Calculated properties

1. TaW2MoAs4 (space group Amm2): DFT (PBEsol) Debye temperature derived from elastic moduli 407.0 K
2. Ge₃C (space group #160): GFN1-xTB (tight binding) Debye temperature derived from elastic moduli 300.3 K
3. ZrAlGa₂ (space group #123): DFT (PBEsol) Debye temperature derived from elastic moduli 347.5 K
4. Cu₂InGaO₄ (space group #10): DFT (PBEsol) Debye temperature derived from elastic moduli 395.8 K
5. Al₃NPAs (space group #44): PET-MAD-S 1.6 (machine-learned potential) Debye temperature derived from elastic moduli 551.5 K
6. Ba₃Ag₂Cd₂As₄ (space group #164): HSE06 hybrid DFT Debye temperature derived from elastic moduli 244.5 K
7. BaSe₂S (space group #113): PBEsol+D3 Debye temperature derived from elastic moduli 232.2 K
8. Sc2TiGeO7 (space group Cm): r2SCAN meta-GGA Debye temperature derived from elastic moduli 547.1 K
9. Cr₂RuIr₅ (space group #139): PET-OMat-S (machine-learned potential) Debye temperature derived from elastic moduli 457.2 K
10. PbSi₇ (space group #35): DFT (PBEsol) Debye temperature derived from elastic moduli 354.7 K
11. AgTlS (space group Pnma): r2SCAN meta-GGA Debye temperature derived from elastic moduli 135.6 K
12. InGaGe₂O₇ (space group #74): DFT (PBEsol) Debye temperature derived from elastic moduli 495.3 K